| Crystal | Space group | Method | Result |
|---|---|---|---|
| Hf2Rh2Cu2InAl | P-4m2, tetragonal | r2SCAN meta-GGA | EFG tensor eigenvalue Vzz for Al 0.21 ×10²¹ V/m²; aluminum electric field gradient (EFG) asymmetry parameter 0.00; magnitude of e²qQ/h at the Al site 0.735 MHz; highest zero-field quadrupole resonance frequency of the Al nuclei 0.220 MHz |
| C11H8FNO | P-1, triclinic | r2SCAN+rVV10 | EFG tensor eigenvalue Vzz for O -15.9 ×10²¹ V/m²; oxygen electric field gradient (EFG) asymmetry parameter 0.11; magnitude of e²qQ/h at the O site 9.81 MHz; highest zero-field quadrupole resonance frequency of the O nuclei 2.94 MHz; EFG tensor eigenvalue Vzz for N -3.99 ×10²¹ V/m²; nitrogen electric field gradient (EFG) asymmetry parameter 0.53 |
| SrCr3(P2O7)2 | P21/c, monoclinic | r2SCAN+U | EFG tensor eigenvalue Vzz for Sr 9.56 ×10²¹ V/m²; strontium electric field gradient (EFG) asymmetry parameter 0.58; magnitude of e²qQ/h at the Sr site 70.5 MHz; highest zero-field quadrupole resonance frequency of the Sr nuclei 11.4 MHz |
| Ti2PS2 | R-3m, rhombohedral | r2SCAN+rVV10 | EFG tensor eigenvalue Vzz for Ti -0.75 ×10²¹ V/m²; titanium electric field gradient (EFG) asymmetry parameter 0.00; magnitude of e²qQ/h at the Ti site 4.48 MHz; highest zero-field quadrupole resonance frequency of the Ti nuclei 0.960 MHz; EFG tensor eigenvalue Vzz for P -1.68 ×10²¹ V/m²; phosphorus electric field gradient (EFG) asymmetry parameter 0.00 |
| Ta2Cr3Mn | R-3m, rhombohedral | r2SCAN meta-GGA | EFG tensor eigenvalue Vzz for Ta -0.82 ×10²¹ V/m²; tantalum electric field gradient (EFG) asymmetry parameter 0.81; magnitude of e²qQ/h at the Ta site 63.0 MHz; highest zero-field quadrupole resonance frequency of the Ta nuclei 12.5 MHz; EFG tensor eigenvalue Vzz for Cr 1.35 ×10²¹ V/m²; chromium electric field gradient (EFG) asymmetry parameter 0.78 |
| Mg2TiIr5B2 | P4/mbm | r2SCAN meta-GGA | EFG tensor eigenvalue Vzz for Mg -0.35 ×10²¹ V/m²; magnesium electric field gradient (EFG) asymmetry parameter 0.26; magnitude of e²qQ/h at the Mg site 1.69 MHz; highest zero-field quadrupole resonance frequency of the Mg nuclei 0.501 MHz; EFG tensor eigenvalue Vzz for Ti -2.25 ×10²¹ V/m²; titanium electric field gradient (EFG) asymmetry parameter 0.00 |
| La2Au3Al4Ge | P-4m2, tetragonal | r2SCAN meta-GGA | EFG tensor eigenvalue Vzz for La -5.97 ×10²¹ V/m²; lanthanum electric field gradient (EFG) asymmetry parameter 0.87; magnitude of e²qQ/h at the La site 29.8 MHz; highest zero-field quadrupole resonance frequency of the La nuclei 5.85 MHz; EFG tensor eigenvalue Vzz for Ge -12.5 ×10²¹ V/m²; germanium electric field gradient (EFG) asymmetry parameter 0.00 |
| AsPoBr | P3m1, trigonal | r2SCAN+rVV10 | EFG tensor eigenvalue Vzz for Br 10.4 ×10²¹ V/m²; bromine electric field gradient (EFG) asymmetry parameter 0.00; magnitude of e²qQ/h at the Br site 78.0 MHz; highest zero-field quadrupole resonance frequency of the Br nuclei 39.0 MHz |
| CdAlRhS4 | P4122 | r2SCAN meta-GGA | EFG tensor eigenvalue Vzz for Rh 0.71 ×10²¹ V/m²; rhodium electric field gradient (EFG) asymmetry parameter 0.25 |
| PaOI2 | R3m, rhombohedral | r2SCAN+rVV10 | EFG tensor eigenvalue Vzz for O -2.09 ×10²¹ V/m²; oxygen electric field gradient (EFG) asymmetry parameter 0.00; magnitude of e²qQ/h at the O site 1.30 MHz; highest zero-field quadrupole resonance frequency of the O nuclei 0.389 MHz |
| Sr2Zn2GeSi | P-6m2, hexagonal | r2SCAN meta-GGA | EFG tensor eigenvalue Vzz for Sr -1.20 ×10²¹ V/m²; strontium electric field gradient (EFG) asymmetry parameter 0.00; magnitude of e²qQ/h at the Sr site 8.85 MHz; highest zero-field quadrupole resonance frequency of the Sr nuclei 1.48 MHz; EFG tensor eigenvalue Vzz for Ge -1.33 ×10²¹ V/m²; germanium electric field gradient (EFG) asymmetry parameter 0.00 |
| NbCo2Ir | Cmcm, orthorhombic | r2SCAN meta-GGA | EFG tensor eigenvalue Vzz for Nb 2.25 ×10²¹ V/m²; niobium electric field gradient (EFG) asymmetry parameter 1; magnitude of e²qQ/h at the Nb site 17.4 MHz; highest zero-field quadrupole resonance frequency of the Nb nuclei 2.65 MHz; EFG tensor eigenvalue Vzz for Co 2.41 ×10²¹ V/m²; cobalt electric field gradient (EFG) asymmetry parameter 0.49 |